[DFT (r2SCAN)] Bi7Nb3O18 in P1: oxygen 2p occupation number per atom = 4.9, occupied O 2p band centre relative to the VBM = -2.71 eV
[r2SCAN+rVV10] monoclinic Na₂MgThTe₄ in P2/m, No. 10: thorium 6d occupation number per atom = 2.4, thorium 5f occupation number per atom = 0.6, occupied Th 5f band centre relative to the VBM = -0.97 eV, tellurium 5s occupation number per atom = 1.8, occupied Te 5s band centre relative to the VBM = -9.99 eV, tellurium 5p occupation number per atom = 4.9
[DFT (r2SCAN)] orthorhombic Bi₄O₄Se₃ in Amm2, No. 38: selenium 4p occupation number per atom = 4.5, occupied Se 4p band centre relative to the VBM = -2.49 eV
[DFT (r2SCAN)] tetragonal Ni₃Pd in I4/mmm, No. 139: nickel 3d occupation number per atom = 8.8, Ni 3d-band center vs. E_F (occupied states) = -2.17 eV, palladium 4d occupation number per atom = 9.3, Pd 4d-band center vs. E_F (occupied states) = -3.78 eV